Simulation summary

r²SCAN gives CaNi2In2 (space group P4/nmm) a mass density of 6.44 g cm⁻³.

r²SCAN predicts that Zr3Mo4 (space group I4/mmm, #139) has a bare Drude plasma energy of 4.81 eV, a minimum Drude plasma frequency over polarization directions of 3.72 eV, a lowest volume plasmon energy E_p of 12.27 eV, a solar-weighted absorptance of an optically thick sample of 36 %, a visible transmittance T_vis at a film thickness of 10 nm of 14 % and a hyperbolic bandwidth of 0.00 eV.